Computed values

transition-state theory on rev-vdW-DF2//r2SCAN+rVV10 predicts that the reaction Ru(dmbd)(CO)3 → Ru(dmbd)(CO)2* + CO (Ru(dmbd)(CO)3 = tricarbonyl(2,3-dimethylbutadiene)ruthenium) on hydroxylated m-ZrO₂(1̄11) surface (4.5 bridging OH/nm²) (1.33 nm² supercell, gas pressure 10 Pa) (remark: this method missed its lab check on sticking probabilities) has a log10 of the site-normalized net reaction rate in s⁻¹ at 150 °C, with competing channels neglected of -11.3, a log10 of the site-normalized net reaction rate in s⁻¹ at 250 °C, with competing channels neglected of -9.5, a log10 of the site-normalized net reaction rate in s⁻¹ at 350 °C, with competing channels neglected of -8.3 and a log10 of the site-normalized net reaction rate in s⁻¹ at 450 °C, with competing channels neglected of -7.4.